## Mn5VSi2 [R-3m, No. 166]
DFT (r2SCAN) results
electric field gradient V_zz at V: 0.24 ×10²¹ V/m²
quadrupole asymmetry parameter for vanadium: 0.00
V quadrupolar coupling constant C_Q (absolute value): 0.296 MHz
highest ν_NQR(V): 0.063 MHz
electric field gradient V_zz at Si: -0.01 ×10²¹ V/m²